Simulation summary

We ran revTPSS on epsilon-TaN [P-62m, #189] and found that its density is 14.30 g/cm³ and its states at Fermi level is 0.09 per eV per atom. Measurements on it find a density of 14.3 g/cm³ (ε, hexagonal).

We ran r²SCAN on orthorhombic WBiCsO6 [Pnma, #62] and found that its density is 6.97 g/cm³, its energy above competing phases is 39 meV/atom and its cohesive energy is 4.92 eV/atom.

When triclinic Si2Sb2H7 [P-1, #2] is calculated with r²SCAN, the density is 2.43 g/cm³, the energy above competing phases is 67 meV/atom and the cohesive energy is 2.73 eV/atom.

When cubic Ni3Sm3Sb4 [I-43d, #220] is calculated with r²SCAN, the density is 8.47 g/cm³, the energy above competing phases is 36 meV/atom and the states at Fermi level is 0.62 per eV per atom.